crystal & symmetry & system & experimental value & theory & remark & result \\
\hline
CdZn2Te3 & Cc & +1.5% biaxial strain in the (001) plane, other dimensions held & - & PBEsol & doubtful & mean electronic relative permittivity 9.241; long-wavelength refractive index (mean over directions) 3.040 \\
CsRbPdH4 & P-4n2 & - & - & SOGGA & - & mean electronic relative permittivity 2.921; long-wavelength refractive index (mean over directions) 1.709; birefringence (extraordinary less ordinary index) 0.021 \\
Cd3Sc3As3Se2S & Cm & - & - & PBEsol & doubtful: it relaxed to a cell whose proportions differ from the given one's by over 8% & mean electronic relative permittivity 8.014; long-wavelength refractive index (mean over directions) 2.831 \\
rhombohedral RbBiOTe & #160 & - & - & PBEsol & doubtful: differences from other cells or methods may come from unequal k-meshes, smearings or other settings & mean electronic relative permittivity 10.26 \\
triclinic CsVOBr₃Cl & #1 & - & - & PBEsol & doubtful & mean electronic relative permittivity 4.152; long-wavelength refractive index (mean over directions) 2.038 \\
tetragonal Cd₄MgSe₅ & #119 & - & - & PBEsol & doubtful & mean electronic relative permittivity 7.101; long-wavelength refractive index (mean over directions) 2.665 \\
monoclinic LuBiO₄ & #15 & - & - & PBEsol & doubtful & mean electronic relative permittivity 7.364; mean lattice thermal conductivity at 300 K 3.664 W/(m K); mean lattice thermal conductivity at 300 K with a single isotope of each element 3.665 W/(m K); long-wavelength refractive index (mean over directions) 2.714 \\
orthorhombic BaSrCa₂O₄ & #65 & - & - & PBEsol & - & mean electronic relative permittivity 4.025; long-wavelength refractive index (mean over directions) 2.006 \\
rhombohedral InGaZnO₄ & #160 & +0.75% strain applied along the [11̄00] axis & unstrained InGaZnO4 (phase not stated): electronic permittivity 3.6 & PBEsol & doubtful & mean electronic relative permittivity 4.635; long-wavelength refractive index (mean over directions) 2.153 \\
orthorhombic SnGe₃O₈ & #71 & - & - & r²SCAN & - & mean electronic relative permittivity 4.094; long-wavelength refractive index (mean over directions) 2.023 \\
rhombohedral Mg₂Cd₂ZnTe₅ & #160 & - & - & PBEsol & doubtful & mean electronic relative permittivity 7.506; long-wavelength refractive index (mean over directions) 2.740 \\
tetragonal Ag₂ScBO₄ & #82 & - & - & r²SCAN+D3(BJ) & - & mean electronic relative permittivity 4.583; long-wavelength refractive index (mean over directions) 2.141 \\
orthorhombic Sc₂Se₂Te & #71 & - & - & PBEsol & doubtful & mean electronic relative permittivity 12.28; mean lattice thermal conductivity at 300 K 5.626 W/(m K); mean lattice thermal conductivity at 300 K with a single isotope of each element 5.699 W/(m K); long-wavelength refractive index (mean over directions) 3.503 \\
trigonal CsPbTlCl₆ & #149 & - & - & r²SCAN & - & mean electronic relative permittivity 2.844; long-wavelength refractive index (mean over directions) 1.686 \\
tetragonal Ba₃SrBr₄I₄ & #107 & - & - & r²SCAN & - & mean electronic relative permittivity 3.715; long-wavelength refractive index (mean over directions) 1.927; birefringence (extraordinary less ordinary index) 0.016 \\
rhombohedral Mg₂Sc₃AlO₈ & #166 & - & - & PBEsol & - & mean electronic relative permittivity 3.837; mean lattice thermal conductivity at 300 K 18.77 W/(m K); lattice thermal conductivity across the c axis at 300 K 19.23 W/(m K); lattice thermal conductivity along the c axis at 300 K 17.85 W/(m K); mean lattice thermal conductivity at 300 K with a single isotope of each element 18.87 W/(m K); long-wavelength refractive index (mean over directions) 1.959 \\
rhombohedral LiAu₂BiCl₆ & #148 & - & - & PBEsol & - & mean electronic relative permittivity 4.928; long-wavelength refractive index (mean over directions) 2.220; birefringence (extraordinary less ordinary index) -0.305 \\
trigonal MgGeSe₂ & #164 & - & - & PBEsol & doubtful & mean electronic relative permittivity 13.91; long-wavelength refractive index (mean over directions) 3.730 \\
cubic HfAuIn & #216 & - & - & PBEsol & doubtful & mean electronic relative permittivity 21.55; long-wavelength refractive index (mean over directions) 4.642 \\
orthorhombic InAl₃Sb₄ & #25 & -0.8% strain applied along the [100] axis & - & PBEsol & doubtful & mean electronic relative permittivity 13.00; long-wavelength refractive index (mean over directions) 3.606 \\
tetragonal Cs₄Na₃LiSe₄ & #121 & - & - & PBEsol & - & mean electronic relative permittivity 4.306; long-wavelength refractive index (mean over directions) 2.075; birefringence (extraordinary less ordinary index) -0.021 \\
tetragonal MgHgTe₂ & #122 & - & - & EV93 & doubtful & mean electronic relative permittivity 7.714; long-wavelength refractive index (mean over directions) 2.777 \\
tetragonal KNa₃S₂ & #115 & - & - & HLE16 & - & mean electronic relative permittivity 2.626; long-wavelength refractive index (mean over directions) 1.621; birefringence (extraordinary less ordinary index) 0.003 \\
rhombohedral ScCd₃AlO₆ & #160 & lattice fixed to that of ScZn₃AlO₆ & - & PBEsol & doubtful & mean electronic relative permittivity 4.821; long-wavelength refractive index (mean over directions) 2.196 \\